PBEsol on HSE06 geometries run on zinc-blende GaAs in F-43m, As on Ga's site next to a vacancy of Ga, charge -2, spin 1/2, about Cs symmetry, nucleus: As with 2 Ga at 2.47 Å and 1 As at 2.50 Å, 4.36 Å from the atom with the most spin (remark: the isotropic part lacks core polarization; in a test radical the isotropic part was over 25% off the all-electron value) finished: isotropic part of the ⁷⁵As hyperfine interaction = -6.32 MHz, ⁷⁵As anisotropic hyperfine constant b (A∥ = a + 2b) = 34.1 MHz